Calculated properties

Within HSE, substitutional Zn on the Ga site adjacent to substitutional Mg on the Ga site in β-Ga2O3 (in its lowest form at each charge) (remark: the pair may not be bound; the supercell may bias an open shell's anisotropy; its two charges lie on unlike sites or axes; not checked against measurements) is found to have a defect level E(-1/-2) − E_v, hydrostatic strain with ΔV/V₀ = -1.5% of 1.599 eV, a defect level E(-1/-2) − E_v, hydrostatic strain with ΔV/V₀ = +1.5% of 1.600 eV, a (-1/-2) charge transition level above the VBM at -2% biaxial strain in the (001) plane of 1.564 eV, a (-1/-2) charge transition level above the VBM at +2% biaxial strain in the (001) plane of 1.571 eV, a Fermi level above E_V at which the stable charge state changes between -1 and -2, at -1% strain under uniaxial stress along [100] of 1.576 eV and a Fermi level above E_V at which the stable charge state changes between -1 and -2, at +1% strain under uniaxial stress along [100] of 1.624 eV.

the reaction NiCp(NO)* → Ni(NO)* + (Cp)* on Ni/Si-terminated NiSi(111) precovered with 2.6 Si per nm² (1.16 nm² cell) was studied in harmonic transition-state theory on optB88-vdW//rev-vdW-DF2 (remark: the same calculation in rev-vdW-DF2 missed its lab check on clean surfaces' barriers; an adsorbed state may be short-lived; the path may rise further; only an estimate, as no saddle converged; may be too fast, as any rise to the separated fragments isn't counted), where its 200 °C forward rate constant, log10(k/s⁻¹) equals 3.6, its 300 °C forward rate constant, log10(k/s⁻¹) equals 5.3 and its 400 °C forward rate constant, log10(k/s⁻¹) equals 6.5.

Within ωB97M-V//ωB97X-D3(BJ), gaseous Ti(OMe)4(SMe2) (name: (dimethyl sulfide)tetramethoxotitanium) is found to have a Ti 3d AO contribution to the excess-electron MO (optimized anion) of 85 %, an O 2p AO contribution to the excess-electron MO (optimized anion) of 6 %, an added-electron orbital character not attributable to occupied free-atom shells (geometry-optimized anion) of 6 % and a root-mean-square (RMS) radius of the orbital occupied by the extra electron in the geometry-optimized anion of 1.2 angstrom.

Vacancy-mediated migration of Li in cubic ZrC (Fm-3m) (on Zr's site, paired with a vacancy of Zr) was studied in r²SCAN, where its Q_Bader(Li), lowest-energy state equals 0.87 e, its local magnetic moment on Li in the most stable configuration equals 0 μB, its relaxation volume in the lowest-energy state equals -3.4 Å³ and its shortest Li–C interatomic distance in the most stable configuration equals 2.24 angstrom.

Within rev-vdW-DF2//r2SCAN+rVV10, the reaction H2(g) + CH3* → H* + CH4(g) (exchange with a surface group; the molecule's H atom bonds to the surface group's C atom, and the rest of the molecule stays on the surface) at a surface Ga atom on otherwise adsorbate-free GaSb(110) surface (a neighbouring Sb bears H, 1.58 nm² cell) (remark: not checked against measurements) is found to have an activation barrier from the adsorbed state of 1.44 eV, an E_TS − E(separated reactants) of 1.38 eV, a reverse activation barrier measured from the adsorbed final state of 1.62 eV and an overall energy barrier including desorption (largest rise from any state to a later one) of 1.44 eV.

The band of the symmetric Rh-C stretch of C bonded to O and three Rh (mixed with the motion of the slab's own bonds; one mode per cell) at the reacting site after the step Ni(CO)4 → Ni(CO)3* + CO* on pristine Rh(111) slab (1.0 nm² cell) was studied in rev-vdW-DF2 (remark: not checked against measurements; the product may have lower forms), where its infrared intensity per cell for polarization perpendicular to the surface equals 0.0 km/mol.

Within HISS, a Si-site vacancy close to the SiO2/Si0.75Ge0.25(001) interface with relaxed Si0.75Ge0.25 (7.9 Å into the Si0.75Ge0.25 from interface 1, at a site bonded to 1 Ge + 3 Si) (remark: one site in one model; shallow levels aren't counted; the defect moves or rebonds away from this site) is found to have an equilibrium trap charge state with the Fermi level at E_v of Si0.75Ge0.25 of 1 e and a thermodynamically stable charge state at E_F = E_CBM in Si0.75Ge0.25 of -2 e.

An O atom (bonded to 1 Ga and 3 Zn; 3.75 Å from the defect) at an O vacancy (charge 0; the missing O was bonded to 1 Ga and 2 Zn; nearest metals Ga at 1.5 Å, Zn at 1.5 Å, Zn at 2.1 Å, Ga at 3.2 Å and Zn at 3.4 Å) in amorphous GaZnO_x (Ga/Zn = 1/2) was studied in HSE06 on r2SCAN geometries (remark: such values missed their lab check; a learned potential made the glass), where its oxygen-17 quadrupolar coupling C_Q equals 2.38 MHz.

C2H6 adsorbed on Si(100)-(2×1) with one NH2 and one H per dimer, all NH2 on the same side of the row (coverage 0.85 per nm², intact) was studied in r2SCAN+rVV10, where its deformation energy of the substrate equals 0.00 eV, its adsorbate distortion energy equals 0.00 eV, its adsorbate-surface interaction energy E_int at the adsorbed geometry equals -0.22 eV and its nonlocal vdW term of the adsorption energy equals -0.14 eV.

Within LAK on r2SCAN geometries, a Ga atom (bonded to 4 O at 1.80 to 1.91 Å) in amorphous Ga-Zn oxide (Ga:Zn = 5:1) (defect-free, quenched sample 6) (remark: such values missed their lab check; a learned potential made the glass) is found to have a ⁷¹Ga NMR quadrupolar coupling parameter C_Q of -9.6 MHz.

an extra Ti atom in silicon-rich hydrogenated amorphous silicon nitride (SiN:H) with 13% H (Fermi level at mid-gap) was studied in PBEsol on r2SCAN geometries (remark: not checked against measurements; the glass is a bond-switching model; no lower charge was tried), where its lowest-energy charge state equals 0.00 e.

Within binary-encounter-Bethe (BEB) theory on Hartree-Fock orbitals with an ωB97M-V threshold, gaseous La(iPr-fmd)3 (name: tris(N,N'-diisopropylformamidinato)lanthanum) (remark: not checked against measurements) is found to have a σ_max (total electron-impact ionization) of 70.9 Å² and an energy of the electron-impact ionisation cross-section maximum of 76 eV.

hexagonal Be (P63/mmc) (in tension along [0001], other stresses relaxed) was studied in r²SCAN, where its tensile Cauchy stress σ at a strain of 15% equals 24.8 GPa, its tensile Cauchy stress σ at a strain of 17.5% equals 24.9 GPa, its tensile Cauchy stress σ at a strain of 20% equals 24.8 GPa, its tensile Cauchy stress σ at a strain of 22.5% equals 24.6 GPa and its tensile Cauchy stress σ at a strain of 25% equals 24.1 GPa.

Within rev-vdW-DF2, H substituting for one N atom 0.8 Å below the N-terminated (10-11) surface of TaN in the ε phase (H sits at the side of the vacancy, whose formation is included) is found to have a vertical position of H above the clean surface's outermost atoms of 0.48 angstrom, an off-centre displacement of the hydrogen atom of 2.36 angstrom, a shortest H–Ta distance of 1.95 angstrom, a q_Bader(H) of -0.51 e and a largest atomic displacement in the host lattice of 0.14 angstrom.

Substitutional Sn on the Al site in corundum (Al2O3) (net spin 1 μB at charge 0 and 0 μB at charge -1) was studied in HISS + one-dimensional multiphonon theory with HSE06 coupling (remark: one charge is never the lowest (negative U); such values missed their lab check badly, and real capture can be far faster), where its electron capture cross section by direct multiphonon emission at 300 K for the defect in charge state 0 equals 3.9e-16 cm².

Cleavage fracture on (101) planes in orthorhombic PdSi (Pnma) (MnP-type structure, axes b < a < c, cut between atomic planes 0.85 Å apart, with Si outermost on both sides) was studied in r²SCAN, where its surface broken bond density D_b equals 41.9 per nm² and its longitudinal stiffness coefficient C_nnnn along the plane normal n equals 283 GPa.

Within r2SCAN with semicore states, an O atom (bonded to 1 In and 2 Ga at 1.83 to 2.24 Å) in amorphous 1:2:1 indium-gallium-zinc oxide (defect-free, quenched sample 8) (remark: such values missed their lab check; a learned potential made the glass) is found to have an oxygen-17 quadrupolar coupling C_Q of 5.42 MHz.

Sc on Ga's site next to a vacancy of Ga in wurtzite GaN (P63mc) (in its lowest form at each charge) was studied in HSE (remark: the spin is unsure; not checked against measurements), where its ΔE^f (q = 0, hydrostatic, ΔV/V_0 = -1.5%) equals 160 meV, its ΔE^f (q = 0, hydrostatic, ΔV/V_0 = +1.5%) equals -177 meV, its formation enthalpy change of the defect in charge state 0 with -2% equibiaxial strain in the (001) plane equals 366 meV, its formation enthalpy change of the defect in charge state 0 with +2% equibiaxial strain in the (001) plane equals -505 meV, its formation enthalpy change of the defect in charge state 0 with uniaxial loading along [100] to -1% strain, preferred orientation equals 67 meV and its formation enthalpy change of the defect in charge state 0 with uniaxial loading along [100] to +1% strain, preferred orientation equals -85 meV.

Within r²SCAN, O bound to the V vacancy in trigonal V2N (P-31m) (O next to 5 V and 2 N) is found to have a ħω_min of the three O normal modes (frozen host) of 53 meV, a second-lowest of the three local vibrational mode energies of O (host atoms fixed) of 65 meV and a highest of the three localised-mode energies of oxygen (frozen host) of 76 meV.

The recoil ejection of HfF3 from the surface of amorphous HfO2 slab, bare before 15.1 HF per nm² were added (kick along the outward normal to the group HfF3 as a whole, which has 3 Hf-F bonds to the surface and whose Hf lies 1.54 Å below the highest atom, 1.19 nm² cell at 0 K) was studied in RPBE on r2SCAN geometries (remark: not checked against measurements; a learned potential made the glass), where its unrelaxed binding energy of HfF3 (cost of removal as a neutral unit, all atoms fixed) equals 9.08 eV.

a two-Si-backed N dangling-bond trap near Si3N4 on polar-face Al0.25Ga0.75N (4.8 Å into the amorphous Si3N4 from interface 2, the N face, (000-1), of Al0.25Ga0.75N against Si3N4, total charge 0, reaction: N-H + H′2 → N-H′ + HH′) was studied in RPBE + transition-state theory with a kT/h prefactor (remark: one path at one site in one model; more than one step, with one saddle converged; HSE06 and r2SCAN have different tops; not checked against measurements), where its log10 k_f (k_f in s⁻¹, ZPE-corrected) at 125 °C equals -6.0, its log10 k_f (k_f in s⁻¹, ZPE-corrected) at 400 °C equals 1.9, its base-10 logarithm of the reverse rate constant (s⁻¹) including zero-point energy at 125 °C equals -6.0 and its base-10 logarithm of the reverse rate constant (s⁻¹) including zero-point energy at 400 °C equals 1.9.

Within r²SCAN, Sc- and H-doped o-HfO2 (Pca2₁), Sc on 6.25% of cation sites and H on 3.12% of anion sites (stress-free, one quasi-random Hf30Sc2O62H2 cell, single domain, axis 1 the long one and 3 along the polarization as counted from fluorite) (remark: not checked against measurements) is found to have a second-order elastic constant C44 of 92 GPa, a second-order elastic constant C55 of 90 GPa and a second-order elastic constant C66 of 129 GPa.

Within HSE06 ΔSCF on r2SCAN+rVV10 geometries, an O atom (in C12H28HfO4; bonded to C and Hf; O-C 1.41 Å, O-Hf 1.93 Å; one of 2 alike) of reacted Hf(OiPr)4 (split into C9H21HfO3 (on O) and C3H7O (on Si)) on amorphous SiO2 with a surface OH density of 4.1 nm⁻² (coverage 0.34 per nm²) (remark: its lab check passed, but had no case like this; one small patch, and a learned potential made the glass; the surface is metastable, as it has a lower form; other products may be lower) is found to have an E_B(O 1s) (adsorbate-free surface E_vac = 0, calibrated to one experimental line) of 536.24 eV and a XPS chemical shift of O 1s from the substrate component of -1.93 eV.

interstitial O in amorphous In-Ga-Zn oxide (In:Ga:Zn = 2:1:2) (at a site where it rests at charge 0 as a peroxide ion, with O bonded to Zn at 1.95 Å, In at 2.14 Å, and O bonded to In at 2.17 Å, In at 2.34 Å) was studied in HISS (remark: a learned potential made the glass; not checked against measurements, and a related check on crystals missed; a single hole may be bound too weakly; one site in one model), where its transition level ε(0/−) measured down from the CBM equals 0.54 eV.